{"formula": "monoclinic ordered MoS0.25Se1.75", "sg": "No. 8", "xc": "DFT (PBEsol)", "electron effective mass [m₀]": 0.62}
{"formula": "monoclinic WMo2S3Se3", "sg": "No. 8", "case": "isolated sheet, number of layers: 1", "xc": "PBE+D3(BJ)", "directional harmonic mean hole mass ⟨1/mh*⟩⁻¹ [m₀]": 0.578}